DFT results

InGaZnO4 in No. 10, vacancy-Sn pair (V_Ga–Sn_In), Ga and Zn ordered in rows, charge -2, on the In site with 6 O at 2.17 to 2.23 Å, atom: O with 1 Ga at 1.81 Å and 2 Zn at 1.89 to 2.00 Å, 2.2 Å from the defect | r2SCAN ΔSCF (remark: such values missed their lab check) | O 1s binding energy shift with respect to the corresponding site in the pristine bulk -1.82 eV | O 1s binding energy minus its site-averaged value in the defect-free lattice -1.55 eV | initial-state contribution to the O 1s core-level shift relative to the same site in the perfect crystal -1.84 eV | final-state contribution to the O 1s core-level shift relative to the same site in the perfect crystal 0.02 eV
CH3C(O)CHCCH2 adsorbed on Si-terminated PtSi(011) (axes b < a < c) | r2SCAN+rVV10//rev-vdW-DF2 (remark: the same calculation in rev-vdW-DF2 missed its lab check) | adsorption energy E_ads (negative = bound) -3.77 eV | reaction energy to form it from the gases CH4, H2O and H2 4.34 eV
a-SiO2 slab carrying 1.4 free OH per nm² of surface, etch step (*O)3SiF + HF(g) + HF(g) → (*O)2SiF2 + *OH + HF(g) (HF breaking the Si-O back bond, with a second HF as the proton's relay), 1.45 nm² slab cell, reaction at the Si with starting bonds of 1.58 Å to F and 1.62, 1.64 and 1.66 Å to O, of which the 1.66 Å one is cleaved | r2SCAN+rVV10 (remark: one patch of a glass that a learned potential made; one site of one small amorphous model; the surface is metastable, as it has a lower form) | equilibrium length of the product's new Si-F bond 1.59 Å | equilibrium length of the product's new O-H bond 0.96 Å
gas-phase reaction [WI5]2 → 2 WI5 | a collision-limit estimate on PBE0-D3(BJ) (remark: not checked against measurements; a ground state's spin is unsure) | log10 of the upper limit to the high-pressure-limit rate constant (s⁻¹) at 200 °C 12.9
bare (0001) surface of α-Al2O3, ordered monolayer of the phosphonic acid C6H6F9O3P (R-PO(OH)2 → RPO3H* + H*, R = 1H,1H,2H,2H-perfluorohexyl, H* on a surface anion), 2-molecule cell, 3.41 molecules/nm² | BEEF-vdW on rev-vdW-DF2 geometries (remark: not checked against measurements; protons moved, so the layer isn't quite the equation's product; includes a rearrangement of the surface) | average reaction energy per adsorbate (uncoated surface and gas as reference, negative = favourable) -3.78 eV
subsurface hydrogen occupying an interstitial position in Mo(110), weakest-bound of 8 H_ads per cell (14.3 nm⁻²) taken to its lowest-energy H_sub site ≤ 2.15 Å deep, the rest remaining H_ads | rev-vdW-DF2 (remark: this method missed its lab check on pure metals) | ΔE relative to on-surface H 1.05 eV
bare monoclinic HfO2(001), etch step *Hf + *OH + HF(g) → *Hf-F + H2O(g) (HF turning OH into H2O; once the site has reacted with 1 HF), 1.06 nm² cell | rev-vdW-DF2//r2SCAN+rVV10 (remark: not checked against measurements; a better way to the gas may need less; the surface is metastable, as it has a lower form) | E_des(product) 1.70 eV
Ge in No. 227, Fe occupying an interstitial site at a (111) extrinsic fault, q = 0 | r2SCAN (VASP) | Fe Bader charge (most energetically favorable site at or next to the fault plane) 0.2 e | d_min(Fe–Ge) at the lowest-energy site in or beside the fault 2.288 Å | QTAIM charge of Fe at a site remote from the fault 0.3 e | d_min(Fe–Ge) far from the fault 2.484 Å | relaxation volume at a bulk-like site far from the fault plane 5.2 Å^3
W(110) (clean surface), reaction EtOH → OEt* + H* (by O-H scission; EtOH = ethanol), A = 1.13 nm² per cell | rev-vdW-DF2//r2SCAN+rVV10 (remark: not checked against measurements) | reaction energy to the adsorbed products, relative to the separated reactants -2.43 eV
Si, substitutional Pd dopant (Pd_Si), total magnetic moment 0 μB for q = 0 and 1 μB for q = -1 | DD-r2SCAN (remark: the spin is unsure; such values missed their lab check) | FWHM at 0 K of the luminescence from electron capture by a centre of charge 0 0.10 eV
gas-phase reaction AsH2(NEt2) → AsH2 + NEt2 | ωB97M(2)//PBE0-D3(BJ) (remark: not checked against measurements) | enthalpy of bond dissociation at 298 K 226.9 kJ mol⁻¹
free-standing Hf0.5Zr0.5O2 slab (parent phase: polar orthorhombic Pca21, orientation: (101), cation layers: 8), polar axis along [001], Hf and Zr ordered in alternate layers, 1×2 supercell, F⁻ adsorbates (positive face) paired with substitutional F_O (negative face), 3 of each per 74 Å² | r2SCAN+rVV10 (remark: not checked against measurements) | mean cation–anion bond length in cation layer 7 (numbered from the positively polarized face) 2.136 Å | mean cation–anion bond length in cation layer 8 (numbered from the positively polarized face) 2.034 Å